First-principles data

sodalite-type Cd4Al6O12Te(210) slab, against: InP by band alignment (HSE06, as a correction to r2SCAN+rVV10) -> barrier for electrons from InP by HSE06 0.49 eV, barrier for holes from InP by HSE06 2.01 eV, limiting barrier from InP by HSE06 0.49 eV
HeSr6Pt21Ga36 in No. 174, spin polarization neglected by r²SCAN -> density 10.51 g/cm³, cohesive energy 4.34 eV/atom, states at Fermi level 0.286 per eV per atom
Co10GaB3 in Fm-3m, dilute Si solute by r²SCAN -> heat of solution of Si -1.01 eV, heat of solution of Si at saturation -0.02 eV, change of volume by one atom of Si -3.1 Å³
LaNb7O12 in No. 14, H_i by the study of a defect (r2SCAN, against HSE06's band edges) -> defect's formation energy in mid-gap, under the growth that favours it 0.10 eV